- anatase (TiO2), substitutional Fe on the Ti site (Fe(Ti)), charge 0, spin 2, about D2d symmetry, nucleus: Ti with 6 O at 1.89 to 2.01 Å, 3.78 Å from the atom with the most spin, mean of 4 alike: PBEsol on HSE06 geometries (remark: hardly checked against measurements for such a metal) isotropic part of the ⁴⁷Ti hyperfine tensor -0.31 MHz, axial component of the ⁴⁷Ti hyperfine tensor, (A∥ − a_iso)/2 -0.22 MHz